Computed values

[HSE06] trigonal ordered CdSe₀.₅Te₀.₅ (112̄0) (P3m1), 4.5 Å thick: electron affinity (EA) = 3.32 eV
[PBEsol] monoclinic TaNbO₅ (0 1 0) (P2₁/m), 5.7 Å thick: electron affinity (EA) = 3.94 eV